Formula & Case & Theory & Remark & Gibbs energy of the second transition state relative to the separated reactants (2 H transfers, 25 °C) [kJ/mol] \\
\hline
the aqueous cleavage of the Si-N bond of Si(NH2)F2-N(SiH3)2 (a cluster model of silicon nitride) by H3PO4 & 3 further explicit waters, etchant at 1 mol/L, associative path & LC-ωPBE-D3(BJ)/SMD//B3LYP-D4 & this method missed its lab check; in ωB97M-V/SMD it lies below a neighboring minimum, so is no barrier from that side & 18.3 \\